Relaxed structures from a DFT study of interstitial H in amorphous In-Hf oxide (In:Hf = 5:1)

They can include metastable forms and reference structures, such as a clean host or a free molecule. Learned potentials proposed many of the starting structures, and made any amorphous part.

A periodic cell (HHf10In50O95, charge +1), relaxed in r2SCAN:
156
Lattice="12.6403 0 0 0 12.6403 0 0 0 12.6403" pbc="T T T"
In 3.522 6.969 0.077
O 11.99 9.533 0.109
O 0.01 4.304 0.182
O 2.917 4.881 0.185
In 1.438 9.569 0.156
O 5.473 5.982 0.262
O 8.029 5.984 0.271
O 1.786 11.754 0.333
O 9.239 9.028 0.391
In 12.566 0.134 0.614
Hf 7.477 9.962 0.696
In 0.101 6.478 0.763
In 9.581 7.1 1.154
In 10.586 10.409 1.323
O 7.089 0.995 1.527
In 8.854 2.361 1.628
O 6.928 8.135 1.594
In 4.063 11.003 1.552
O 10.417 3.947 1.865
Hf 6.762 5.735 1.926
O 12.547 1.62 2.031
O 6.198 10.893 2.01
O 2.155 2.983 2.093
O 5.045 4.242 2.108
O 3.469 6.937 2.188
O 11.392 7.465 2.216
O 1.488 9.413 2.22
O 8.745 10.97 2.168
In 12.546 3.677 2.33
O 11.879 11.669 2.417
O 7.659 3.894 2.49
In 2.951 4.922 2.549
O 0.862 5.512 2.478
O 8.682 6.259 2.922
O 3.065 12.11 3.077
Hf 7.432 12.185 3.125
O 9.403 1.014 3.152
O 4.149 9.612 3.219
In 5.905 8.659 3.282
In 2.386 1.475 3.481
In 6.025 2.983 3.455
In 0.998 10.985 3.469
In 11.534 0.901 3.647
In 2.558 8.201 3.567
O 6.153 6.574 3.693
In 9.725 4.468 3.779
Hf 11.595 7.779 4.213
O 7.03 1.335 4.314
O 11.649 3.133 4.268
O 4.297 2.068 4.381
O 9.779 8.8 4.386
O 0.891 0.231 4.46
O 5.872 11.61 4.541
O 0.906 7.346 4.62
O 12.139 9.847 4.588
O 3.001 4.829 4.715
In 8.383 7.293 4.735
O 10.511 6.094 4.909
In 3.893 10.998 4.923
O 2.147 9.892 4.988
In 10.296 10.794 5.045
O 8.389 11.62 4.972
O 6.878 8.727 5.114
O 8.724 3.349 5.208
O 5.674 4.233 5.195
In 8.98 1.246 5.353
O 1.877 2.491 5.444
O 3.757 7.513 5.385
O 10.853 0.256 5.483
In 5.558 0.753 5.709
In 5.398 6.284 5.671
Hf 3.799 3.437 5.97
In 2.042 6.203 6.014
In 12.528 3.159 6.163
In 7.032 10.441 6.303
O 7.503 6.084 6.356
O 11.595 7.925 6.424
In 0.628 9.44 6.448
O 3.711 12.631 6.428
In 1.642 0.545 6.473
In 7.296 3.913 6.563
O 4.829 10.222 6.762
O 5.771 2.413 7.008
In 11.189 5.942 6.976
O 10.782 3.924 7.142
O 0.607 5.013 7.06
O 10.637 10.718 7.088
O 3.99 5.117 7.244
O 1.426 11.294 7.222
In 3.842 8.538 7.291
O 6.538 12.271 7.322
O 1.828 7.819 7.366
O 8.953 1.154 7.465
O 0.325 1.746 7.7
O 3.042 2.555 7.717
H 2.075 2.59 7.821
O 8.154 9.214 7.767
O 5.402 7.219 7.855
In 10.475 8.88 7.975
O 9.721 6.765 8.241
In 10.423 12.424 8.19
In 7.549 7.13 8.266
In 4.727 11.758 8.382
In 7.047 1.315 8.531
O 7.838 3.398 8.543
O 0.055 9.307 8.487
In 9.961 3.229 8.881
Hf 4.428 5.849 9.209
In 1.472 11.188 9.247
In 0.76 4.865 9.294
O 3.185 8.876 9.27
O 2.436 6.162 9.508
O 12.31 6.638 9.532
Hf 1.262 8.006 9.485
O 5.916 10.298 9.459
O 5.142 0.879 9.566
O 10.616 1.375 9.641
O 12.222 12.092 9.647
O 2.03 0.645 9.735
In 3.646 2.352 9.717
O 6.574 5.735 9.738
Hf 0.124 1.612 9.829
O 9.36 11.444 9.803
In 7.953 9.909 9.89
O 11.825 3.575 9.994
O 1.69 3.206 10.103
O 10.4 8.924 10.053
O 3.502 11.209 10.134
O 4.67 4.121 10.229
O 8.144 7.79 10.235
In 10.2 6.824 10.358
O 9.35 4.606 10.518
O 7.654 1.357 10.552
In 7.315 3.92 10.552
Hf 4.546 9.481 10.723
O 1.041 9.725 10.711
O 4.607 7.361 10.805
In 11.517 10.419 10.868
In 9.434 0.407 11.233
In 3.009 0.077 11.58
In 6.724 7.06 11.572
O 6.451 9.246 11.729
O 0.432 1.534 11.831
O 3.518 2.124 11.95
In 10.744 4.006 12.038
Hf 6.471 0.732 12.243
O 6.495 2.919 12.199
O 1.517 7.461 12.209
O 7.69 11.772 12.152
O 10.875 6.265 12.28
O 10.845 11.931 12.343
O 9.725 2.181 12.417
In 1.702 3.187 12.36
In 4.733 3.914 12.555
O 3.681 9.493 12.635
O 4.8 12.32 12.629

A periodic cell (HHf10In50O95, charge +1), relaxed in HSE06:
156
Lattice="12.6403 0 0 0 12.6403 0 0 0 12.6403" pbc="T T T"
In 3.515 6.932 0.102
In 1.435 9.575 0.144
O 11.994 9.589 0.109
O 12.638 4.298 0.19
O 2.916 4.851 0.203
O 5.475 5.969 0.268
O 8.022 6.019 0.288
O 1.751 11.768 0.278
O 9.243 9.027 0.436
In 12.563 0.144 0.594
Hf 7.474 9.962 0.713
In 0.096 6.449 0.793
In 9.591 7.098 1.165
In 10.574 10.451 1.305
O 7.099 1.023 1.532
In 8.873 2.374 1.643
O 6.904 8.152 1.614
In 4.085 11.009 1.553
O 10.411 3.947 1.913
Hf 6.763 5.736 1.934
O 12.436 1.631 1.981
O 6.202 10.924 2.003
O 2.124 2.951 2.126
O 5.034 4.221 2.11
O 3.453 6.91 2.204
O 11.396 7.439 2.228
O 1.521 9.448 2.208
O 8.745 10.977 2.17
In 12.537 3.655 2.342
O 11.888 11.669 2.403
O 7.648 3.896 2.485
O 0.858 5.471 2.489
In 2.939 4.892 2.561
O 8.681 6.262 2.939
O 3.084 12.112 3.061
Hf 7.44 12.2 3.127
O 9.393 1.017 3.155
O 4.166 9.611 3.217
In 5.898 8.639 3.306
In 2.432 1.465 3.502
In 6.033 2.983 3.457
In 2.564 8.218 3.545
In 0.99 10.987 3.458
In 11.531 0.893 3.633
O 6.158 6.569 3.71
In 9.733 4.472 3.805
Hf 11.591 7.778 4.226
O 7.034 1.34 4.324
O 11.678 3.11 4.291
O 0.906 0.238 4.429
O 4.317 2.07 4.388
O 9.783 8.786 4.417
O 5.871 11.621 4.541
O 0.92 7.366 4.599
O 12.136 9.852 4.598
O 3.006 4.824 4.731
In 8.373 7.294 4.739
O 10.521 6.086 4.92
In 3.9 11.005 4.91
O 2.153 9.913 4.967
O 8.385 11.608 4.97
O 6.896 8.74 5.106
In 10.288 10.785 5.061
O 8.745 3.343 5.224
O 5.691 4.223 5.196
O 10.845 0.23 5.444
In 8.988 1.236 5.351
O 3.777 7.509 5.386
O 1.906 2.472 5.457
In 5.564 0.748 5.712
In 5.394 6.259 5.681
Hf 3.814 3.434 5.982
In 2.041 6.219 5.981
In 12.558 3.167 6.166
In 7.027 10.446 6.297
In 1.635 0.528 6.448
O 7.5 6.082 6.367
O 11.61 7.914 6.425
In 0.654 9.447 6.422
O 3.707 12.633 6.404
In 7.306 3.904 6.56
O 4.822 10.227 6.756
O 5.797 2.405 6.998
O 0.62 5.027 7.039
In 11.19 5.943 6.98
O 10.581 10.719 7.103
O 10.818 3.929 7.165
O 4.046 5.118 7.243
O 1.424 11.3 7.226
O 1.855 7.831 7.331
In 3.872 8.532 7.285
O 6.527 12.262 7.325
O 8.935 1.122 7.453
O 0.361 1.755 7.689
O 3.047 2.596 7.735
H 2.081 2.543 7.804
O 8.133 9.214 7.773
O 5.417 7.228 7.878
In 10.496 8.877 7.97
O 9.731 6.777 8.243
In 10.37 12.401 8.224
In 7.557 7.136 8.274
O 0.068 9.311 8.439
In 4.723 11.755 8.378
In 7.033 1.311 8.528
O 7.847 3.388 8.545
In 9.967 3.235 8.879
Hf 4.43 5.859 9.217
In 1.453 11.192 9.248
In 0.765 4.86 9.269
O 3.203 8.854 9.258
Hf 1.268 8.007 9.424
O 5.111 0.892 9.519
O 2.431 6.162 9.481
O 12.323 6.629 9.512
O 5.901 10.308 9.474
O 10.604 1.374 9.628
O 12.204 12.08 9.647
In 3.636 2.365 9.725
O 2.008 0.639 9.755
Hf 0.121 1.611 9.822
O 6.576 5.744 9.762
O 9.341 11.424 9.834
In 7.925 9.906 9.873
O 11.824 3.576 9.983
O 10.447 8.913 10.039
O 1.677 3.212 10.102
O 3.487 11.205 10.11
O 4.646 4.134 10.232
O 8.15 7.799 10.239
In 10.217 6.836 10.359
O 7.638 1.312 10.543
In 7.328 3.935 10.543
O 9.356 4.603 10.511
Hf 4.532 9.478 10.728
O 1.038 9.691 10.685
O 4.59 7.358 10.844
In 11.514 10.422 10.873
In 9.423 0.416 11.238
In 3.018 0.07 11.569
In 6.723 7.07 11.582
O 6.451 9.242 11.735
O 0.393 1.562 11.821
O 3.492 2.126 11.941
In 10.759 3.996 12.009
O 6.479 2.924 12.152
O 7.692 11.777 12.181
Hf 6.482 0.734 12.26
In 1.684 3.187 12.345
O 10.871 6.26 12.279
O 1.523 7.456 12.306
O 10.836 11.954 12.333
O 9.69 2.215 12.409
In 4.731 3.907 12.556
O 3.674 9.546 12.629
O 4.796 12.348 12.631

A periodic cell (HHf10In50O95, charge -1), relaxed in r2SCAN:
156
Lattice="12.6403 0 0 0 12.6403 0 0 0 12.6403" pbc="T T T"
In 3.554 6.967 0.121
In 1.374 9.566 0.119
O 11.916 9.585 0.135
O 2.979 4.882 0.23
O 5.506 5.925 0.234
O 8.047 6.015 0.222
O 0.069 4.311 0.261
O 1.806 11.763 0.271
O 9.147 9.009 0.489
In 12.603 0.139 0.648
In 0.114 6.457 0.857
Hf 7.324 9.846 0.882
In 9.63 7.084 1.122
In 10.493 10.481 1.325
O 7.207 0.919 1.382
In 3.983 11.03 1.502
In 8.859 2.358 1.581
O 6.736 8.064 1.745
O 10.437 3.977 1.866
Hf 6.793 5.71 1.902
O 6.105 11.035 1.972
O 12.577 1.645 2.056
O 2.18 3.004 2.12
O 5.056 4.221 2.107
O 1.468 9.522 2.186
O 8.656 10.976 2.181
O 3.609 6.998 2.267
O 11.386 7.407 2.26
In 12.581 3.692 2.393
O 11.835 11.716 2.415
O 7.654 3.865 2.49
In 3.007 4.933 2.572
O 0.931 5.524 2.563
O 8.674 6.27 2.839
O 3.043 12.146 3.05
Hf 7.354 12.221 3.099
O 9.427 1.089 3.169
O 4.098 9.673 3.169
In 5.506 8.261 3.432
In 2.372 1.477 3.507
In 2.467 8.275 3.526
In 0.966 11.058 3.478
In 5.975 3.1 3.599
In 11.553 0.947 3.685
In 9.702 4.498 3.782
O 6.234 6.316 3.797
O 6.972 1.378 4.247
Hf 11.425 7.866 4.245
O 11.606 3.18 4.294
O 9.663 8.901 4.269
O 0.875 0.252 4.492
O 4.216 2.131 4.512
O 0.788 7.554 4.518
O 12.057 9.93 4.538
O 5.849 11.676 4.555
O 2.978 5.017 4.733
In 8.278 7.292 4.683
In 3.899 11.005 4.894
O 10.237 6.233 4.96
O 6.809 8.721 5.026
O 2.123 9.934 4.991
O 8.35 11.689 4.952
In 10.222 10.832 5.059
O 3.952 7.643 5.2
In 8.906 1.299 5.329
O 1.769 2.513 5.342
O 8.719 3.421 5.266
O 5.577 4.139 5.383
O 10.811 0.297 5.496
H 12.45 5.522 5.735
In 5.522 0.818 5.753
In 1.613 6.152 5.85
In 5.311 6.175 5.797
Hf 3.529 3.534 6.104
In 12.574 3.245 6.182
In 6.985 10.435 6.226
O 7.411 6.105 6.438
O 11.428 8.119 6.423
In 0.546 9.579 6.374
O 3.751 12.525 6.42
In 1.803 0.739 6.642
In 7.319 3.962 6.686
O 4.826 10.186 6.767
In 11.118 6.131 7.049
O 6.15 2.272 7.086
O 1.5 4.422 7.128
O 10.718 10.816 7.092
O 1.802 7.737 7.209
In 3.774 8.509 7.179
O 1.277 11.475 7.189
O 11.006 4.082 7.309
O 6.569 12.206 7.343
O 9.092 1.189 7.432
O 4.199 5.023 7.408
O 0.015 1.579 7.648
O 3.207 2.218 7.561
O 8.137 9.287 7.696
In 10.92 0.103 7.801
O 5.335 7.285 7.916
In 10.292 9.05 8.04
O 9.579 6.818 8.267
In 7.474 7.31 8.27
O 0.204 9.398 8.381
In 4.758 11.743 8.381
In 7.226 1.21 8.53
O 7.959 3.392 8.664
In 10.065 3.292 8.939
O 12.36 6.479 8.995
In 0.903 4.757 9.14
O 3.126 8.828 9.189
In 1.439 11.125 9.204
Hf 4.425 5.866 9.26
Hf 1.208 7.966 9.344
O 5.875 10.276 9.539
O 10.688 1.391 9.596
In 3.693 2.339 9.56
O 2.438 6.173 9.567
O 2.049 0.644 9.669
O 5.191 0.825 9.656
O 12.284 12.11 9.747
O 6.609 5.843 9.776
Hf 0.201 1.614 9.873
O 10.861 8.657 9.989
O 9.569 11.189 9.967
O 1.769 3.163 10.114
O 11.912 3.587 10.083
O 3.439 11.172 10.074
O 4.717 4.105 10.229
O 8.167 7.987 10.28
In 7.82 10.123 10.254
In 10.099 6.786 10.35
O 7.744 1.049 10.528
In 7.336 4.029 10.56
O 9.408 4.678 10.557
Hf 4.444 9.444 10.71
O 1.003 9.611 10.688
O 4.561 7.359 10.849
In 11.457 10.414 10.869
In 9.612 0.4 11.124
In 3.031 0.102 11.499
In 6.724 7.106 11.573
O 0.455 1.548 11.865
O 3.532 2.131 11.944
O 6.303 9.182 11.863
Hf 6.514 0.589 12.145
O 6.555 2.851 12.087
In 10.823 4.017 12.063
O 7.586 11.497 12.072
O 10.946 6.276 12.255
O 9.746 2.222 12.357
In 1.75 3.2 12.379
O 1.534 7.439 12.386
O 10.848 11.997 12.412
In 4.777 3.848 12.524
O 3.607 9.487 12.613
O 4.78 12.29 12.555

A periodic cell (HHf10In50O95, charge -1), relaxed in HSE06:
156
Lattice="12.6403 0 0 0 12.6403 0 0 0 12.6403" pbc="T T T"
In 1.36 9.562 0.102
O 11.903 9.62 0.087
O 0.057 4.322 0.225
O 8.033 6.036 0.245
In 3.541 6.928 0.163
O 2.971 4.835 0.268
O 5.497 5.901 0.262
O 1.773 11.76 0.261
O 9.12 8.999 0.504
In 12.582 0.137 0.623
In 0.086 6.447 0.884
Hf 7.292 9.831 0.925
In 9.616 7.085 1.153
O 7.204 0.925 1.342
In 10.453 10.504 1.259
In 3.985 11.032 1.522
In 8.858 2.375 1.561
O 12.088 1.731 1.79
O 6.707 8.055 1.787
O 10.386 4.048 1.869
Hf 6.783 5.706 1.926
O 6.091 11.05 1.988
O 4.994 4.174 2.131
O 2.044 2.922 2.189
O 1.493 9.558 2.168
O 8.635 10.972 2.172
O 3.564 6.961 2.292
O 11.37 7.42 2.274
In 12.547 3.651 2.355
O 11.794 11.681 2.354
O 7.609 3.857 2.461
In 2.945 4.882 2.572
O 0.885 5.477 2.554
O 8.656 6.277 2.872
O 9.345 1.077 3.144
O 3.128 12.151 3.097
Hf 7.357 12.249 3.083
O 4.109 9.655 3.191
In 0.937 11.068 3.432
In 5.481 8.219 3.469
In 2.464 8.303 3.509
In 11.486 0.939 3.571
In 2.44 1.455 3.599
In 5.97 3.125 3.632
In 9.731 4.524 3.796
O 6.21 6.279 3.814
O 0.783 0.325 4.178
O 6.95 1.388 4.246
O 11.633 3.171 4.281
Hf 11.436 7.88 4.264
O 9.672 8.906 4.306
O 0.806 7.567 4.495
O 12.058 9.951 4.539
O 4.237 2.146 4.564
O 5.856 11.684 4.585
O 2.909 4.961 4.717
In 8.295 7.307 4.703
In 3.903 11.025 4.906
O 8.351 11.687 4.935
O 10.248 6.245 4.973
O 6.804 8.695 5.023
O 2.113 9.982 4.973
In 10.22 10.844 5.057
O 8.733 3.425 5.238
O 3.969 7.605 5.213
In 8.897 1.3 5.3
O 10.808 0.306 5.428
O 5.581 4.134 5.439
O 1.814 2.372 5.48
H 12.461 5.553 5.736
In 5.548 0.815 5.781
In 1.616 6.164 5.834
In 5.354 6.175 5.832
Hf 3.526 3.571 6.122
In 12.596 3.207 6.151
In 6.979 10.43 6.196
O 11.446 8.133 6.433
In 0.555 9.65 6.351
O 7.437 6.087 6.454
O 3.805 12.527 6.498
In 7.374 3.952 6.693
O 4.831 10.18 6.764
In 1.961 0.821 6.972
O 6.285 2.232 7.073
O 1.502 4.404 7.099
In 11.146 6.143 7.069
O 10.742 10.841 7.088
O 1.847 7.731 7.186
In 3.815 8.492 7.172
O 1.256 11.56 7.186
O 11.054 4.086 7.305
O 9.122 1.168 7.383
O 4.176 5.087 7.403
O 6.598 12.171 7.375
O 3.364 2.298 7.644
O 8.159 9.236 7.595
In 10.962 0.149 7.709
O 0.018 1.599 7.67
O 5.377 7.292 7.939
In 10.263 9.064 7.997
O 9.593 6.806 8.282
In 7.498 7.311 8.278
O 0.283 9.427 8.339
In 4.809 11.728 8.423
In 7.306 1.173 8.521
O 8.021 3.384 8.68
O 12.406 6.463 8.942
In 10.12 3.33 8.951
In 0.921 4.738 9.109
O 3.175 8.793 9.18
In 1.436 11.099 9.195
Hf 4.425 5.89 9.278
Hf 1.242 7.95 9.283
O 2.069 0.649 9.559
O 10.7 1.387 9.555
In 3.756 2.356 9.646
O 2.433 6.16 9.578
O 5.879 10.257 9.582
O 5.215 0.809 9.705
O 6.621 5.84 9.805
O 12.318 12.1 9.79
Hf 0.205 1.599 9.872
O 10.89 8.663 9.916
O 9.543 11.159 10.012
O 1.776 3.155 10.092
O 11.931 3.572 10.098
O 3.421 11.167 10.072
O 4.69 4.15 10.258
O 8.159 8 10.286
In 10.078 6.837 10.368
In 7.799 10.127 10.352
O 7.754 0.975 10.515
In 7.385 4.039 10.561
O 9.433 4.721 10.552
Hf 4.426 9.43 10.734
O 1.031 9.547 10.665
In 11.448 10.412 10.834
O 4.538 7.342 10.9
In 9.636 0.427 11.09
In 2.987 0.099 11.493
In 6.713 7.091 11.592
O 0.583 1.488 11.836
O 3.52 2.133 11.929
O 6.285 9.141 11.896
O 6.534 2.848 12.021
Hf 6.486 0.571 12.118
In 10.804 4.049 12.077
O 7.518 11.456 12.098
O 9.673 2.294 12.301
In 1.732 3.22 12.323
O 10.924 6.308 12.267
O 10.828 12.023 12.377
In 4.787 3.839 12.548
O 1.539 7.431 12.49
O 3.594 9.517 12.623
O 4.735 12.31 12.565

A periodic cell (HHf10In50O95, charge +1), relaxed in r2SCAN:
156
Lattice="12.6403 0 0 0 12.6403 0 0 0 12.6403" pbc="T T T"
O 3.635 9.499 0.04
O 0.026 4.36 0.141
In 3.535 6.957 0.128
O 11.985 9.453 0.053
O 2.929 4.865 0.246
In 1.442 9.591 0.191
O 5.464 5.924 0.289
O 8.024 5.954 0.282
O 1.724 11.775 0.286
O 9.2 8.964 0.408
In 12.527 0.181 0.548
In 0.074 6.558 0.757
Hf 7.407 9.833 0.751
In 9.553 7.072 1.205
In 10.573 10.385 1.242
O 7.213 0.831 1.321
In 8.807 2.316 1.544
In 4.084 11.013 1.56
O 10.43 4.005 1.814
O 6.911 8.054 1.767
O 12.417 1.687 1.918
Hf 6.77 5.66 1.922
O 6.177 10.922 1.955
O 8.742 10.945 2.114
O 2.101 3.004 2.231
O 5.02 4.199 2.186
O 11.358 7.491 2.237
O 1.388 9.403 2.244
In 12.594 3.717 2.306
O 3.597 7.002 2.273
O 11.877 11.685 2.331
O 7.617 3.824 2.41
O 0.887 5.584 2.429
In 2.957 4.946 2.568
O 8.67 6.195 2.943
Hf 7.406 12.158 3.038
O 9.38 1.028 3.101
O 3.051 12.104 3.064
O 4.086 9.623 3.224
In 5.582 8.298 3.316
In 2.465 1.457 3.502
In 0.963 11.027 3.465
In 11.525 0.932 3.571
In 2.452 8.218 3.588
In 6.061 3.118 3.669
In 9.781 4.464 3.756
O 6.158 6.31 3.795
O 6.943 1.294 4.218
Hf 11.542 7.81 4.223
O 11.645 3.165 4.256
O 0.911 0.318 4.439
O 9.7 8.787 4.431
O 4.262 2.132 4.506
O 12.086 9.866 4.535
O 5.831 11.571 4.543
O 0.841 7.349 4.646
O 2.897 4.923 4.69
In 8.302 7.277 4.712
O 10.501 6.104 4.913
O 8.344 11.602 4.916
O 8.595 3.348 5.04
O 2.067 9.914 5.003
In 10.249 10.798 5.003
In 3.859 10.953 4.955
O 6.708 8.599 5.094
In 8.928 1.23 5.235
O 10.833 0.231 5.362
O 3.784 7.543 5.367
O 5.653 4.141 5.553
In 5.536 0.693 5.713
O 1.791 2.549 5.726
In 5.391 6.246 5.803
Hf 3.611 3.521 6.009
In 1.984 6.253 6.057
In 12.405 3.156 6.22
In 6.976 10.362 6.206
O 7.557 6.091 6.422
O 11.54 7.987 6.44
O 3.68 12.6 6.409
In 1.624 0.562 6.512
In 0.505 9.51 6.487
In 7.545 3.944 6.68
O 4.799 10.217 6.822
In 11.123 6.005 6.979
O 10.803 10.759 7.02
O 6.392 2.093 7.073
O 10.639 3.988 7.117
O 0.491 5.06 7.079
O 1.36 11.303 7.229
O 9.159 1.237 7.304
O 3.689 5.25 7.273
In 3.817 8.524 7.299
O 6.572 12.138 7.33
O 1.762 7.9 7.379
H 5.491 2.371 7.468
O 12.62 1.504 7.601
O 3.994 2.508 7.648
O 8.146 9.23 7.723
O 5.379 7.163 7.863
In 10.378 8.976 7.951
In 10.721 12.597 7.97
O 9.729 6.846 8.318
In 7.532 7.186 8.312
In 4.841 11.728 8.496
In 7.525 0.908 8.592
O 7.968 3.385 8.618
O 12.588 9.321 8.591
In 10.035 3.333 8.977
In 1.553 11.214 9.239
In 0.739 4.935 9.268
Hf 4.362 5.843 9.261
O 3.201 8.863 9.279
O 9.032 11.86 9.378
Hf 1.253 8.036 9.5
O 2.104 0.681 9.592
O 10.695 1.435 9.617
O 2.377 6.202 9.574
O 5.945 10.205 9.564
In 3.727 2.301 9.657
O 6.568 5.709 9.741
O 12.282 6.719 9.655
O 12.286 12.109 9.656
O 5.314 0.769 9.811
Hf 0.186 1.657 9.767
O 1.74 3.214 9.926
In 8.025 10.07 9.938
O 11.9 3.619 9.975
O 10.179 9.219 10.049
O 3.519 11.208 10.167
O 4.611 4.141 10.273
O 8.095 7.861 10.275
In 10.163 6.97 10.416
O 7.787 1.434 10.594
In 7.317 3.857 10.551
O 9.357 4.646 10.607
O 1.135 9.751 10.724
O 4.554 7.302 10.826
Hf 4.528 9.433 10.783
In 11.681 10.381 10.803
In 9.557 0.433 11.131
In 2.992 0.106 11.579
In 6.707 6.983 11.56
O 0.503 1.532 11.752
O 3.445 2.151 11.917
O 6.271 9.071 11.92
O 7.634 11.522 11.901
Hf 6.483 0.6 12.067
In 10.702 4.075 12.141
O 6.452 2.838 12.169
In 1.679 3.282 12.188
O 10.857 11.869 12.234
O 10.857 6.344 12.3
O 1.554 7.482 12.261
O 9.853 2.147 12.425
In 4.728 3.844 12.603
O 4.762 12.335 12.634

A periodic cell (HHf10In50O95, charge +1), relaxed in HSE06:
156
Lattice="12.6403 0 0 0 12.6403 0 0 0 12.6403" pbc="T T T"
O 3.63 9.499 0.022
O 12.578 4.355 0.102
In 3.479 6.897 0.122
O 12.004 9.569 0.084
O 1.719 11.802 0.145
O 4.763 12.276 0.075
O 2.88 4.824 0.244
In 1.446 9.606 0.163
O 5.449 5.914 0.317
O 8.027 5.951 0.308
O 9.241 9.058 0.358
In 12.569 0.185 0.485
Hf 7.457 9.936 0.661
In 0.03 6.521 0.767
In 9.475 7.183 1.238
In 10.574 10.479 1.242
O 7.097 0.829 1.361
In 8.681 2.296 1.572
In 4.083 10.934 1.587
O 7.082 8.085 1.723
O 12.324 1.686 1.835
O 10.384 3.963 1.847
Hf 6.748 5.671 1.944
O 6.2 10.808 2.03
O 8.745 10.998 2.101
O 4.965 4.182 2.205
O 3.435 6.927 2.218
O 11.338 7.518 2.224
O 1.581 9.526 2.22
O 2.058 2.974 2.308
In 12.567 3.668 2.293
O 11.939 11.703 2.31
O 7.547 3.828 2.438
O 0.797 5.521 2.437
In 2.89 4.919 2.592
O 8.666 6.182 2.974
O 9.336 1.011 3.077
O 3.113 12.077 3.072
Hf 7.39 12.17 3.054
In 5.894 8.553 3.293
O 4.182 9.566 3.282
In 11.523 0.92 3.508
In 2.551 1.41 3.469
In 0.989 11.039 3.478
In 2.543 8.227 3.57
In 5.995 3.101 3.674
O 6.107 6.455 3.729
In 9.799 4.464 3.772
O 6.917 1.3 4.242
Hf 11.588 7.819 4.201
O 11.654 3.129 4.258
O 0.97 0.357 4.415
O 9.747 8.8 4.385
O 12.122 9.875 4.536
O 4.242 2.122 4.567
O 0.896 7.384 4.605
O 5.841 11.573 4.598
O 2.907 4.881 4.716
In 8.406 7.268 4.747
O 10.516 6.119 4.896
O 8.341 11.602 4.933
O 8.634 3.33 5.034
O 2.106 9.923 4.992
In 10.255 10.786 5.005
In 3.888 10.937 4.997
O 6.846 8.634 5.131
In 8.956 1.219 5.195
O 10.846 0.185 5.255
O 3.776 7.505 5.426
O 5.659 4.174 5.559
In 5.433 6.279 5.721
In 5.53 0.7 5.755
O 1.795 2.57 5.952
In 1.996 6.25 6.027
Hf 3.605 3.526 6.099
In 12.384 3.136 6.234
In 6.996 10.388 6.259
O 7.59 6.093 6.396
O 11.554 7.981 6.405
O 3.687 12.582 6.438
In 1.612 0.536 6.5
In 0.566 9.473 6.452
In 7.565 3.943 6.645
O 4.824 10.19 6.853
O 0.477 5.09 7.028
In 11.132 6.006 6.959
O 10.705 10.769 7.027
O 6.483 2.073 7.07
O 10.632 4.004 7.073
O 9.251 1.201 7.242
O 1.338 11.294 7.224
In 3.854 8.487 7.322
O 3.61 5.197 7.353
O 1.786 7.883 7.368
O 6.541 12.144 7.413
H 5.578 2.347 7.494
O 12.539 1.413 7.561
O 4.169 2.483 7.699
O 8.146 9.212 7.746
O 5.404 7.094 7.839
In 10.442 8.966 7.947
In 10.782 12.587 7.987
O 9.751 6.855 8.307
In 7.548 7.14 8.322
In 7.679 0.872 8.516
O 12.598 9.311 8.518
O 8.021 3.444 8.584
In 4.835 11.72 8.564
In 10.065 3.369 8.959
In 0.784 4.952 9.188
In 1.501 11.222 9.236
Hf 4.358 5.832 9.28
O 3.231 8.78 9.289
O 9.025 11.858 9.396
Hf 1.245 8.031 9.464
O 2.069 0.671 9.581
O 10.655 1.456 9.639
O 2.37 6.207 9.618
O 12.287 6.717 9.646
O 5.956 10.213 9.602
Hf 0.174 1.67 9.733
In 3.698 2.328 9.679
O 11.974 3.607 9.724
O 12.242 12.089 9.651
O 6.574 5.685 9.777
In 8.045 10.028 9.837
O 1.755 3.219 9.906
O 10.202 9.212 10.033
O 5.077 0.698 10.1
O 3.473 11.132 10.117
O 4.579 4.148 10.303
O 8.102 7.837 10.272
In 10.183 6.966 10.413
O 7.689 1.428 10.495
In 7.342 3.825 10.532
O 9.389 4.635 10.614
O 1.085 9.721 10.685
Hf 4.529 9.392 10.794
In 11.642 10.408 10.839
O 4.56 7.273 10.866
In 9.498 0.486 11.139
In 3.11 0.089 11.516
In 6.711 6.968 11.587
O 0.383 1.608 11.711
O 6.28 9.059 11.929
O 7.613 11.607 11.931
Hf 6.394 0.633 12.036
O 3.382 2.155 11.964
O 6.425 2.843 12.148
In 1.616 3.302 12.124
O 10.826 11.939 12.228
In 10.545 4.144 12.297
O 10.791 6.393 12.338
O 1.506 7.486 12.321
O 9.636 2.223 12.412
In 4.694 3.833 12.62
